{"formula": "ordered In0.375Ga0.625Te0.5Se0.5", "sg": "#6", "case": "neutral antisite selenium on the tellurium sublattice (site 4 of 4), 32-atom cell, from the pure elements", "xc": "r²SCAN+D3(BJ)", "formation energy E_f [eV]": -0.45}
{"formula": "Ti2Pt2GeSi", "sg": "R3m", "xc": "HSE06", "lattice parameter a [Å]": 4.163, "lattice constant c [Å]": 40.82}
{"formula": "Ge2 Se2 Sn1 Te1", "sg": "#36", "case": "(110) surface, 11.4 Å film", "xc": "TPSS", "E_vac − E_VBM [eV]": 4.50}
{"formula": "S2 Sc6 Se1 Te3", "sg": "#12", "case": "(010) surface, 17.4 Å film", "xc": "r²SCAN+SOC", "remark": "doubtful: it includes the strain energy of another functional's geometry", "E_surf [J/m2]": 1.02}
{"formula": "Al1 Co3 Ti2", "sg": "#65", "xc": "r2SCAN", "lattice parameter a [Å]": 4.147, "length of lattice vector b [Å]": 12.44, "lattice constant c [Å]": 2.953}
{"formula": "Ag1 Pd1 Zn2", "sg": "#225", "xc": "HSE06", "D(E) averaged from about 0.2 eV below to about 0.2 eV above E_F [states/eV per atom]": 0.259, "avg. Fermi velocity v_F [10⁵ m/s]": 13.73}
{"formula": "CoPd8", "sg": "I4/mmm", "case": "neutral B interstitial, 27-atom cell", "xc": "rMS-RPBEl", "D(E) averaged from about 0.4 eV below to about 0.4 eV above E_F [states/eV per atom]": 1.042, "maximum spin magnetic moment on a single atom [Bohr magnetons]": 2.305}
{"formula": "Ir1 Rh1 Si1 Zn1", "sg": "#216", "case": "(110) surface, 10.4 Å film", "xc": "HSEsol", "D(E) averaged from about 0.2 eV below to about 0.2 eV above E_F [states/eV per atom]": 0.290}